DFT results

Crystal & Space group & Case & Method & Energy of formation [eV per atom] & experimental value \\
\hline
AuBa$_{2}$BO$_{3}$ & P$\bar{3}$m1 & - & r2SCAN+rVV10 & -2.50 & - \\
TiOBr2 & Imm2 & - & r2SCAN+rVV10 & -2.00 & - \\
Re$_{3}$B$_{2}$C & P3m1 & - & r²SCAN & -0.25 & - \\
silicon phosphide & Fm$\bar{3}$m & - & PBEsol & -0.07 & SiP (Cmc21): formation enthalpy = -62 kJ/mol (298 K, relative to white phosphorus) \\
Hg$_{2}$MoO$_{4}$·H$_{2}$O & P$\bar{1}$ & - & r2SCAN+D4 & -1.27 & - \\
disodium oxide & Fm$\bar{3}$m & - & r²SCAN & -1.36 & formation enthalpy = -99.4 kcal/mol (anti-fluorite, 298 K) \\
La2Ir3Si & R-3m & - & r²SCAN & -0.87 & - \\
GaCuSc$_{2}$ & Fm$\bar{3}$m & - & PBEsol & -0.48 & - \\
PaZnSbO$_{6}$ & P312 & - & r²SCAN & -2.46 & - \\
Pb$_{4}$Rh$_{4}$Ba$_{3}$ & I$\bar{4}$3m & - & r²SCAN & -0.48 & - \\
Pb2BiO2 & P21/m & - & rev-vdW-DF2 & -0.92 & - \\
niobium dioxyfluoride & Cm & - & r²SCAN & -3.05 & - \\
Li2CuAl & P4/nmm & - & r2SCAN+rVV10 & -0.15 & - \\
beta-zirconium nitride chloride & - & - & r2SCAN+D4 & -2.19 & - \\
Nd3TiAs5 & P63/mcm & - & r2SCAN+rVV10 & -1.38 & - \\
ZrSc$_{2}$Si$_{2}$ & P4/mbm & - & r²SCAN & -0.75 & - \\
Cu$_{2}$BaSe$_{2}$ & I4/mmm & - & r²SCAN & -1.02 & - \\
Co$_{3}$Si$_{7}$ & Im$\bar{3}$m & ISPIN = 1 & r²SCAN & -0.24 & - \\
potassium tribromide & Pnma & - & r2SCAN+rVV10 & -1.04 & - \\
Ni$_{3}$YH & P6$_{3}$/mmc & - & r²SCAN & -0.29 & - \\
BiBa$_{2}$SbI$_{2}$ & P$\bar{4}$m2 & - & r2SCAN+rVV10 & -1.51 & - \\
TiGeO4 & Cmmm & - & r²SCAN & -2.56 & - \\
TaAcO$_{4}$ & Cmc2$_{1}$ & ISPIN = 1 & r²SCAN & -3.53 & - \\
post-perovskite calcium titanium oxide & - & - & HSE06 & -3.19 & CaTiO3 (Pnma): formation enthalpy = -397.4 kcal/mol \\